DFT results

Q: What does DFT (r2SCAN) give for cobalt silicide (Co2Si3) in P63/mmc, No. 194?
A: The elastic shear modulus is 71 GPa and the modulus of elasticity is 189 GPa.

Q: What does r2SCAN with the coupling to phonons give for strontium zinc silicide (Sr2ZnSi3) in Imm2, No. 44 (spin-orbit: if heavy)?
A: The electronic heat capacity coefficient calculated with r2SCAN, after any correction for spin-orbit interaction is 8.63 mJ/(mol K²).

Task: estimate the G0W0 from r2SCAN result for nickel selenide (Ni2Se) in Cmcm, No. 63.
Answer: hot-electron lifetime at 2 eV (G0W0) 3.2 fs, λ_IMFP of electrons at an energy of 2 eV (G0W0) 1.62 nm, λ_IMFP of electrons at an energy of 5 eV (G0W0) 1.0 nm, quasihole lifetime at 2 eV from one-shot GW 2.0 fs and G0W0 hole inelastic mean free path at 2 eV 0.3 nm

Q: What does DFT (r2SCAN) give for Ag2BeSnS4 in I-42m?
A: The D_calc is 4.63 g/cm³, the formation energy with respect to competing phases is 36 meV atom⁻¹ and the energy of cohesion is 3.57 eV/atom.

Task: estimate the anisotropic Eliashberg theory in r2SCAN result for the Li-Ba-Cu compound Li5Ba3Cu2 in P4/mbm, No. 127.
Answer: r2SCAN superconducting critical temperature from the anisotropic Eliashberg equations with any spin–orbit coupling (SOC) correction applied 0.0 K

Task: estimate the r2SCAN+rVV10 result for ordered BeSnSb0.5P1.5 in C2, No. 5.
Answer: total magnetic moment per atom 0.00 μB/atom

Task: estimate the r2SCANh result for zinc indium aluminum oxide (ZnInAlO4) in Cmcm, No. 63.
Answer: theoretical min. direct gap 3.34 eV, theoretical E_g^SOC 3.17 eV, D_calc 5.63 g/cm³ and formation energy with respect to competing phases 93 meV atom⁻¹

Q: What does hybrid DFT (HSE06) give for strontium calcium antimonide (Sr2CaSb2) in Ibam, No. 72?
A: The theoretical band gap E_g is 1.73 eV.

Task: estimate the hybrid DFT (HSE06) result for ordered MgSe0.8S0.2 in Immm, No. 71 (temperature: 300).
Answer: lattice part of the thermal conductivity parallel to c at 300 K (Boltzmann transport theory, HSE06 hybrid DFT) 4.72 W m-1 K-1

Q: What does r2SCAN, averaged at 300 K, over all directions give for yttrium molybdenum nitride (YMoN3) in C2/c, No. 15?
A: The ⟨m_h*⟩ is 1.08 m0.

Q: What does DFT (r2SCAN) give for magnesium zinc oxide (Mg2ZnO3) in Immm, No. 71 (temperature: 300)?
A: The τ_4ph⁻¹/τ_tot⁻¹ for heat-carrying modes (r2SCAN-BTE, T = 300 K) is 10.8 % and the r2SCAN BTE mean free path Λ_50 at 50% thermal conductivity accumulation at 300 K is 173.1 nm.

Task: estimate the DFT-PBEsol result for the La-Mg-Ga compound LaMgGa in P-62m, No. 189.
Answer: total magnetic moment per atom 0.00 μB/atom

Task: estimate the r2SCAN+U result for MgCrV(PO4)2(OH)2 in P-1.
Answer: theoretical band gap E_g 1.60 eV

Q: What does DFT-PBEsol give for B1 TbTe (remark: 4f moments left out)?
A: The total magnetic moment per atom is 0.00 μB/atom.

Task: estimate the DFT-PBEsol result for niobium vanadium boride (Nb2VB6) in P6/mmm, No. 191.
Answer: electron-phonon resistivity at 300 K 10.3 μΩ·cm

Q: What does DFT (r2SCAN) give for strontium copper antimonide (Sr3Cu4Sb4) in C2/m, No. 12?
A: The ΔH_f is -0.65 eV/atom.